Calculated properties

* ScGeBiTe4 [#160], nanosheet, 1 layer: r²SCAN+rVV10 (remark: doubtful) electron affinity 4.98 eV
* Mg2Sn3O8 [C2/m]: HSE06 ΔH_f -2.00 eV per atom